HfCl4 adsorbed on a full inhibitor layer of acetylacetone (enol) (bound by Hacac + OH* → C5H7O2* + H2O; 3.6 per nm²) on a-Al2O3 with a surface OH coverage of 7.2 per nm² (surface cell area 1.11 nm²) was studied in ωB97M-V//r2SCAN+rVV10 (remark: not checked against measurements; one patch of a glass that a learned potential made; the slab has a lower form), where its adsorption energy of the intact molecule, negative when bound equals -1.74 eV.
Within optB88-vdW//r2SCAN+rVV10, tetrakis(dimethylamido)hafnium adsorbed on a full inhibitor layer of butanethiol (bound by BuSH + OH* → C4H9S* + H2O; 3.1 per nm²), less one molecule per cell, on a-Ta2O5 with a surface OH coverage of 4.7 per nm² (surface cell area 1.27 nm²) (remark: not checked against measurements; one patch of a glass that a learned potential made; the slab has a lower form) is found to have an adsorption energy of the intact molecule, negative when bound of -1.79 eV.
Within optB88-vdW//r2SCAN+rVV10, HfCl4 adsorbed on a full inhibitor layer of 1,3-diisopropylimidazol-2-ylidene (bound by IiPr + H* → C9H17N2*; 0.7 per nm²) on a-SiO2 with a surface OH coverage of 4.1 per nm² (surface cell area 1.45 nm²) (remark: not checked against measurements; includes a rearrangement of the surface; one patch of a glass that a learned potential made; the slab has a lower form) is found to have an adsorption energy of the intact molecule, negative when bound of -2.37 eV.
Within r2SCAN+rVV10, tetrakis(tert-butoxo)hafnium adsorbed on a full inhibitor layer of acetic acid (bound by AcOH + NH2* → C2H3O2* + NH3; 4.3 per nm²), less one molecule per cell, on amorphous Si3N4 with surface densities of 4.3 NH2 and 4.3 NH per nm² (surface cell area 1.16 nm²) (remark: not checked against measurements; crowded by its periodic images; one patch of a glass that a learned potential made; the slab has a lower form) is found to have an adsorption energy of the intact molecule, negative when bound of -1.33 eV.
Within rev-vdW-DF2//r2SCAN+rVV10, (cyclopentadienyl)tris(dimethylamido)hafnium adsorbed on a full inhibitor layer of methanethiol (bound by MeSH → CH3S* + ½ H2; 8.1 per nm²), less one molecule per cell, on bare W(110) (1.48 nm² cell) (remark: not checked against measurements; its electronic state is in doubt; the reference layer relaxed to a lower form) is found to have an adsorption energy of the intact molecule, negative when bound of -0.61 eV.
Butylamine adsorbed on clean ruthenium (0001) surface (surface cell area 1.01 nm²) was studied in rev-vdW-DF2//r2SCAN+rVV10 (remark: this method missed its lab check on desorption), where its adsorption energy of the intact molecule, negative when bound equals -1.60 eV.
Tricarbonyl(trimethylenemethane)ruthenium adsorbed on a full inhibitor layer of aniline (bound by aniline → aniline*; 1.8 per nm²), less one molecule per cell, on clean platinum (111) surface (surface cell area 1.67 nm²) was studied in r2SCAN+rVV10 (remark: not checked against measurements), where its adsorption energy of the intact molecule, negative when bound equals -3.96 eV.
Pyrrole adsorbed on clean molybdenum (110) surface (surface cell area 1.12 nm²) was studied in r2SCAN+rVV10, where its adsorption energy of the intact molecule, negative when bound equals -2.50 eV.
HfCl4 adsorbed on a full inhibitor layer of aniline (bound by aniline + OH* → C6H6N* + H2O; 2.3 per nm²), less one molecule per cell, on hydroxylated m-ZrO2(-111) with 4.5 × 10¹⁴ bridging OH/cm² (surface cell area 1.33 nm²) was studied in r2SCAN+rVV10 (remark: not checked against measurements; includes a rearrangement of the surface), where its adsorption energy of the intact molecule, negative when bound equals -2.91 eV.
MoCl5 adsorbed on a full inhibitor layer of butanethiol (bound by BuSH + OH* → C4H9S* + H2O; 4.1 per nm²) on amorphous WO3, OH coverage 4.1 nm⁻² (native WOx model) (surface cell area 1.46 nm²) was studied in HSE06-D3(BJ)//r2SCAN+rVV10 (remark: not checked against measurements; one patch of a glass that a learned potential made), where its adsorption energy of the intact molecule, negative when bound equals -0.80 eV.
HfCl4 adsorbed on a full inhibitor layer of (dimethylamino)trimethylsilane (bound by SiMe3(NMe2) + H* → SiC3H9* + C2H7N; 3.4 per nm²), less one molecule per cell, on a-InGaZnO4 with a surface OH coverage of 6.9 per nm² (surface cell area 1.16 nm²) was studied in ωB97M-V//r2SCAN+rVV10 (remark: not checked against measurements; it binds more strongly between the inhibitors; one patch of a glass that a learned potential made; the slab has a lower form), where its adsorption energy of the intact molecule, negative when bound equals -0.56 eV.
Within rev-vdW-DF2//r2SCAN+rVV10, tetrakis(dimethylamido)hafnium adsorbed on a full inhibitor layer of acetylacetone (enol) (bound by Hacac → C5H7O2* + ½ H2; 2.7 per nm²) on clean cobalt (0001) surface (surface cell area 1.47 nm²) (remark: not checked against measurements) is found to have an adsorption energy of the intact molecule, negative when bound of -0.62 eV.